We ran PET-MAD-S 1.6 (machine-learned potential) on MgHg2S3 (Imm2) (remark: without LO-TO splitting) and found that its maximum zone-center phonon frequency (no LO-TO splitting) is 348 cm^-1.
When Ni6Cu5Al (Immm) is calculated with EAM (force field) (remark: without LO-TO splitting), the maximum zone-center phonon frequency (no LO-TO splitting) is 324 cm^-1.
We ran MACE-MPA-0 (machine-learned potential) on Sb5Se8 (F-43m) (remark: without LO-TO splitting) and found that its maximum zone-center phonon frequency (no LO-TO splitting) is 185 cm^-1.
When Ca4ZnO5 (I4) is calculated with rigid-ion Morse (force field) (remark: without LO-TO splitting), the maximum zone-center phonon frequency (no LO-TO splitting) is 563 cm^-1.
When Sc3CuO (Cmcm) is calculated with PBEsol (remark: without LO-TO splitting), the maximum zone-center phonon frequency (no LO-TO splitting) is 388 cm^-1.
When InGa3AlP5 (Cm) is calculated with PBEsol (remark: without LO-TO splitting), the maximum zone-center phonon frequency (no LO-TO splitting) is 433 cm^-1.
When Sc2Zn2O5 (P-3m1) is calculated with PBEsol (remark: without LO-TO splitting), the maximum zone-center phonon frequency (no LO-TO splitting) is 575 cm^-1.
We ran PET-OMAD-S (machine-learned potential) on PdZn5 (P-62m) (remark: without LO-TO splitting) and found that its maximum zone-center phonon frequency (no LO-TO splitting) is 223 cm^-1.
When ReFeP (Pnma) is calculated with PET-OMat-S (machine-learned potential) (remark: without LO-TO splitting), the maximum zone-center phonon frequency (no LO-TO splitting) is 476 cm^-1.
We ran EAM (force field) on Co3Pd2Ni3 (R3m) (remark: without LO-TO splitting) and found that its maximum zone-center phonon frequency (no LO-TO splitting) is 304 cm^-1.
When BaScAuS3 (P21/m) is calculated with MACE-MPA-0 (machine-learned potential) (remark: without LO-TO splitting), the maximum zone-center phonon frequency (no LO-TO splitting) is 284 cm^-1.
When Ti2Ni3Si4 (P-3m1) is calculated with PET-OMat-S (machine-learned potential) (remark: without LO-TO splitting), the maximum zone-center phonon frequency (no LO-TO splitting) is 348 cm^-1.